DFT results

- Ca2Zn4GaSi3 (calcium zinc gallium silicide) (space group #115): DFT (r2SCAN) avg. Bader charge (Ca) 1.40 e, avg. Bader charge (Zn) -0.07 e, avg. Bader charge (Ga) -0.18 e, avg. Bader charge (Si) -0.77 e
- intermetallic Fe5Pt6Ga (space group #71): DFT (r2SCAN) magnetization M 1.51 Bohr magnetons per atom